First-principles data

## FeTaO4 (Cmmm)
r²SCAN+U results
density ρ: 7.45 g/cm³
ΔE vs. competing phases: 33 meV/atom

## Ba8Co8O23 (P1)
r²SCAN+U results
density ρ: 6.01 g/cm³

## Li4EuYbSn2 (P4/mmm)
DFT-r2SCAN results
density ρ: 5.85 g/cm³
ΔE vs. competing phases: 4 meV/atom
crystal binding energy relative to isolated atoms: 2.67 eV per atom
DOS at the Fermi level: 0.19 per eV per atom

## SrGeN2 (Pna21)
DFT-r2SCAN results
density ρ: 5.29 g/cm³
ΔE vs. competing phases: 50 meV/atom
crystal binding energy relative to isolated atoms: 4.50 eV per atom

## Yb3VO5 (P4/ncc)
r²SCAN+U results
density ρ: 8.70 g/cm³
ΔE vs. competing phases: 132 meV/atom
DOS at the Fermi level: 1.32 per eV per atom

## scheelite-type YAsO4
DFT-r2SCAN results
density ρ: 5.41 g/cm³
ΔE vs. competing phases: 7 meV/atom
crystal binding energy relative to isolated atoms: 5.67 eV per atom
experiment: YAsO4 (chernovite, I41/amd): density 4.866 g/cm³ (single crystal, calculated from X-ray cell)

## RbCuRu2O6 (P-1)
r²SCAN+rVV10 results
density ρ: 5.03 g/cm³
ΔE vs. competing phases: 58 meV/atom
crystal binding energy relative to isolated atoms: 4.72 eV per atom

## TiAs2 (Pnma)
DFT-r2SCAN results
density ρ: 6.50 g/cm³
ΔE vs. competing phases: 20 meV/atom
crystal binding energy relative to isolated atoms: 4.16 eV per atom
DOS at the Fermi level: 0.19 per eV per atom